Relaxed structures from a DFT study of a free-standing (001) film of 6 cation layers cut from polar orthorhombic (Pca21) ZrO2; polar axis c, 1×2 cell, with 1 × (F⁻ added on the positive face and O replaced by F on the negative face) per 53 Å² cell

They can include metastable forms, forms that only their symmetry keeps from distorting, and reference structures, such as a clean host or a free molecule. Many lattices were held, and may come from another functional. Learned potentials proposed many of the starting structures, and made any amorphous part.

A film (2 F, 47 O and 24 Zr atoms), relaxed in r2SCAN+rVV10:
73
Lattice="5.0622 0 0 0 10.5463 0 0 0 29.2" pbc="T T F"
F 2.505 9.582 6.977
O 2.364 6.47 7.099
O 5.059 4.065 7.318
O 0.004 8.73 7.458
O 4.873 1.142 7.623
Zr 3.386 7.865 8.062
Zr 1.141 5.392 8.246
Zr 0.981 10.235 8.212
Zr 4.135 2.761 8.504
O 2.562 4.054 9.185
O 4.765 6.681 9.152
O 2.387 1.362 9.335
O 2.541 9.166 9.472
O 2.25 6.632 9.679
O 0.099 4.215 9.886
O 0.128 9.599 10.081
O 4.813 1.803 10.226
Zr 3.709 5.523 10.643
Zr 3.57 0.18 10.694
Zr 1.463 2.836 10.706
Zr 1.322 8.046 10.922
O 2.771 4.091 11.892
O 2.323 1.433 11.988
O 0.055 6.23 11.991
O 2.667 9.333 12.009
O 2.591 6.713 12.106
O 4.668 0.675 12.58
O 0.396 3.421 12.554
O 0.382 8.664 12.662
Zr 3.785 2.478 13.27
Zr 1.394 5.16 13.286
Zr 1.316 10.466 13.335
Zr 3.767 7.815 13.388
O 2.403 1.251 14.548
O 2.757 3.88 14.516
O 2.442 6.471 14.57
O 2.784 9.159 14.613
O 4.885 7.101 14.934
O 4.793 1.934 15.026
O 0.347 4.597 15.021
O 0.377 9.882 15.093
Zr 1.386 2.861 15.792
Zr 1.409 8.066 15.832
Zr 3.748 0.196 15.871
Zr 3.738 5.474 15.946
O 2.425 1.545 17.042
O 2.622 6.95 17.007
O 2.642 4.153 17.178
O 2.73 9.469 17.281
O 0.275 8.619 17.4
O 0.235 3.372 17.541
O 4.803 0.809 17.582
O 4.83 6.073 17.669
Zr 3.686 2.462 18.375
Zr 1.259 10.334 18.422
Zr 3.803 7.848 18.529
Zr 1.125 4.949 18.615
O 2.368 6.364 19.448
O 2.414 1.152 19.542
O 4.969 9.423 19.642
O 2.673 3.72 19.74
O 2.479 9.09 20.051
O 4.88 1.578 20.343
O 0.202 4.314 20.323
O 4.701 6.923 20.313
Zr 3.35 5.468 20.945
Zr 1.551 2.444 20.975
Zr 3.776 10.52 21.064
Zr 1.033 8.101 21.159
O 2.289 6.782 22.026
O 2.433 1.091 22.097
F 2.506 3.955 22.223
O 4.96 9.36 22.199
